{"formula": "4H-SiC(0001)/Al2O3 interface structure", "case": "O atom (bonded to 3 Al at 1.78 to 1.85 Å; 3.2 Å from the defect's centre; 2.7 Å into the amorphous Al2O3 from the interface at the Si face (0001) of 4H-SiC) at an O vacancy (charge +2; 2.9 Å into the amorphous Al2O3 from the interface at the Si face (0001) of 4H-SiC) in a stack", "xc": "PBEsol ΔSCF on HSE06 geometries", "remark": "atoms' shifts narrowly missed their lab check; one small model of the interface; includes a wider rearrangement of the stack; atoms move off their sites", "core-level O 1s binding-energy shift (relative to the mean line inside the amorphous Al2O3 without the defect) [eV]": -0.22, "initial-state part of the O 1s shift (relative to the mean line inside the amorphous Al2O3 without the defect) [eV]": -0.10, "final-state (screening) part of the O 1s shift (relative to the mean line inside the amorphous Al2O3 without the defect) [eV]": -0.12}
{"formula": "aqueous cleavage of the Si-O bond of Si(OH)3-OCH3 (a cluster model of deposited SiO2) by water (helped by H3PO4)", "case": "3 extra explicit H2O, [etchant] = 1 M, associative pathway", "xc": "PBE0-D3(BJ)/SMD//B3LYP-D4", "remark": "this method missed its lab check; the change with temperature is unreliable", "log10 of the Eyring rate per bond in s⁻¹ (80 °C, 1 mol/L of etchant)": 1.4, "log10 of the Eyring rate per bond in s⁻¹ (160 °C, 1 mol/L of etchant)": 1.4}